Q: What does DD-r2SCANH with spin-orbit coupling give for tetragonal lithium thallium yttrium oxide (Li4TlY3O8) in P-4m2?
A: The DD-r2SCANH minimum direct gap minus fundamental gap is 1.03 eV.

Q: What does DD-r2SCANH with spin-orbit coupling give for LuHf2TaO8 in P2?
A: The DD-r2SCANH minimum direct gap minus fundamental gap is 0.02 eV.

Q: What does DD-r2SCANH with spin-orbit coupling give for Bi3O4F in P2/c?
A: The DD-r2SCANH minimum direct gap minus fundamental gap is 0.25 eV.

Task: estimate the DD-r2SCANH with spin-orbit coupling result for cubic rubidium mercury zinc fluoride (Rb2HgZnF6) in Fm-3m.
Answer: DD-r2SCANH minimum direct gap minus fundamental gap 0.00 eV